Simulation summary

At the GGA-PBEsol level, ScCsTe2O8 in P-3m1 shows a conduction-band effective mass of 0.56 m_e.
According to HSE, Sn5Se6 in C2/m has a computed band gap of 0.00 eV.
According to SCAN, GaBN2 in P-4m2 (+2% uniaxial strain parallel to [110]) (remark: doubtful: the result may have an error that comes from the set-up or the analysis) has a conduction-band effective mass of 0.45 m_e.
At the rev-vdW-DF2 level, Ti2H3Br3 in Amm2 shows an E_form of -0.69 eV/atom.
According to r²SCAN, Pb3Cd2S5 in I4/mmm has an average volume per atom of 24.3 Å^3/atom.
According to GGA-PBEsol, Mn2TiS4 in Cm ((001) biaxial strain, ε = -0.8%) has a density of states within about 0.2 eV of the Fermi energy of 0.657 states/eV per atom, a spin polarization around the Fermi energy of -22.70 %, a largest local spin magnetic moment μ_spin of 1.436 μB, an E_strain of 1.224 meV/atom and a mean in-plane normal stress in the tension-positive convention of -1.754 GPa.
At the LDA (VWN) level, HfPdNiAl in P-6m2 (remark: doubtful: it includes the strain energy of another functional's geometry) shows a total energy with respect to the P-3m1 structure of 13.89 meV/atom.
At the PET-OMat-S (machine-learned potential) level, Cu4GeTe5 in R-3m (remark: without LO-TO splitting) shows a top zone-centre optical mode of 154 cm-1.